Simulation summary

Compound; Symmetry; Case; Functional; Remark; Result
W2Mo3S9Se; Cm; isolated sheet, 1-layer; rVV10; doubtful; hole effective mass (harmonic mean over directions) 0.537 m_0
WMoSe2Te2; Cm; isolated sheet, 1-layer; r2SCAN+D3(BJ); -; hole effective mass (harmonic mean over directions) 0.513 m_0
Mg2Cd2ZnS3Se2; Cm; -; r2SCAN; -; "hole effective mass (harmonic mean over directions) 0.795 m_0; formation energy referenced to the Cm phases of Cd4ZnS3Se2 and Mg4ZnS3Se2 2.450 meV/atom"
Rb2K2HClBr2; P2/m; -; PBEsol; doubtful; hole effective mass (harmonic mean over directions) 3.652 m_0
K2CdSbH; P2_1/m; -; rMS-RPBEl; doubtful; hole effective mass (harmonic mean over directions) 0.403 m_0
Cs2Pb2IBr5; Cm; -; r2SCAN; doubtful; hole effective mass (harmonic mean over directions) 0.758 m_0
AuGaGeSe4; C2; -; HSE06; -; hole effective mass (harmonic mean over directions) 0.303 m_0
ordered GaSe0.5S0.5; Imm2; isolated sheet, 1-layer; r2SCAN; doubtful; hole effective mass (harmonic mean over directions) 3.116 m_0
RbBaHgBi; F-43m; -; MS-PBEl; -; hole effective mass (harmonic mean over directions) 0.387 m_0
USeO5; P2_1/m; isolated sheet, N = 2 layers; rVV10; -; hole effective mass (harmonic mean over directions) 4.704 m_0
Cd2Si2SbPAs2; C2; -; vdW-DF-C09; -; hole effective mass (harmonic mean over directions) 0.107 m_0
Y2LuScS6; C2/m; -; r2SCAN; -; "hole effective mass (harmonic mean over directions) 0.684 m_0; median photon energy of the optical transitions 5.547 eV; formation energy referenced to the Cmcm phases of YLuS3 and YScS3 -0.818 meV/atom"
ilmenite-type CuVO3; R-3; -; mBJ; doubtful; hole effective mass (harmonic mean over directions) 3.703 m_0
Ba2SiO2S2; P2_1/m; -; r2SCAN; doubtful; hole effective mass (harmonic mean over directions) 1.347 m_0
Ga4Te2SeS; Pm; -; SCAN; -; hole effective mass (harmonic mean over directions) 0.299 m_0
BiRhBr6; C2; isolated sheet, N = 2 layers; r2SCAN+rVV10; doubtful; hole effective mass (harmonic mean over directions) 3.863 m_0
CrSeI; P2_1/m; -; r2SCAN+rVV10; -; "hole effective mass (harmonic mean over directions) 1.054 m_0; largest on-site spin moment 3.094 μ_B"
CdCl2; R-3m; sheet, 1 layer; PBEsol+D3(BJ); -; hole effective mass (harmonic mean over directions) 1.045 m_0
Ba8As4SeS; F-43m; -; r2SCAN+D3(BJ); -; hole effective mass (harmonic mean over directions) 1.667 m_0
CuCdHgAlS4; I-4; -; r2SCAN; -; "hole effective mass (harmonic mean over directions) 0.487 m_0; polycrystalline shear modulus in the Voigt-Reuss-Hill approximation 24.67 GPa; E_VRH 66.41 GPa; C11 93.18 GPa; C12 62.38 GPa; C13 61.80 GPa"
Cs2BeO2; C2/m; -; PBEsol; doubtful; hole effective mass (harmonic mean over directions) 4.000 m_0
V2MnBr6; C2/m; isolated sheet, N = 2 layers; HSE06; "not the ground state; doubtful"; hole effective mass (harmonic mean over directions) 8.433 m_0
Ge4Bi2TaNbO12; P1; -; r2SCAN+rVV10; -; hole effective mass (harmonic mean over directions) 0.772 m_0
Ag2SiS3; Cmc2_1; -; r2SCAN; -; "hole effective mass (harmonic mean over directions) 1.090 m_0; median photon energy of the optical transitions 5.958 eV"
BiSbS2I2; Pmn2_1; isolated sheet, 1-layer; r2SCAN+D3(BJ); doubtful: the k-points may have missed a band edge, or a crossing of bands; hole effective mass (harmonic mean over directions) 1.345 m_0
ordered RbCl0.2I0.8; Immm; -; WC; -; hole effective mass (harmonic mean over directions) 1.374 m_0
GaTeSiAs; P3m1; -; r2SCAN+D4; -; hole effective mass (harmonic mean over directions) 0.257 m_0
Mg2CdZn3S6; P31m; -; GLLB-SC; -; hole effective mass (harmonic mean over directions) 0.583 m_0
Sb2S3; P-1; -; LDA; -; hole effective mass (harmonic mean over directions) 1.605 m_0
Y3ScAl4O12; Pm; -; r2SCAN+D3(BJ)-ATM; -; "hole effective mass (harmonic mean over directions) 1.132 m_0; formation energy referenced to the Pnma phases of ScAlO3 and YAlO3 13.35 meV/atom"
WMoSSe3; P2_1/m; -; rev-vdW-DF2; -; hole effective mass (harmonic mean over directions) 0.941 m_0
Cd3Al2GaAs3Se3; Cm; -; PBEsol+D3; -; hole effective mass (harmonic mean over directions) 0.147 m_0